First-principles data

When neutral interstitial O in H4CoO2Br2 (C2/m) (27 atoms per supercell) is calculated with PBEsol+SOC, the net spin moment of the cell is 8.986 μB, the largest spin moment on one atom is 2.508 μB and the largest orbital moment on one atom, in size is 0.205 μB.
When a Mn-on-W substitution in intermetallic Ta3W2Ru (P4/mmm) (1-in-8 replacement) is calculated with optB88-vdW, the density of states within about 0.4 eV of the Fermi level is 0.553 states/eV per atom.
We ran rVV10 on a two-dimensional structure of Mg2Al2S3Te2 (P-3m1) (1 ML) and found that its ionization potential is 5.40 eV.
When a (0001)-cut slab of intermetallic RuIr2Co2 (slab thickness of about 10 Å, indexed in the ordered cell, Ir atoms nearest the surface replaced with Cu) is calculated with PBEsol+SOC, the density of states within about 0.2 eV of the Fermi level is 1.091 states/eV per atom, the largest spin moment on one atom is 1.134 μB and the largest orbital moment on one atom, in size is 0.072 μB.
We ran HSE on intermetallic Ru2Co3NiAl6 (Pmmm) and found that its density of states within about 0.4 eV of the Fermi level is 0.203 states/eV per atom.
We ran GGA-PBEsol on Ba substituting for K (8-fold site) in K3ZnF6 (I4/m) (1 in 9) and found that its density of states within about 0.4 eV of the Fermi level is 0.557 states/eV per atom.
When HfTaS2Se2 (Cm) is calculated with r2SCAN+D3(BJ), the volume is 22.1 Å³ per atom.
When intermetallic Ga2Sn2Bi(100) (P4/mbm) (4.3 Å thin film) is calculated with HSE, the calculated band gap is 0.00 eV.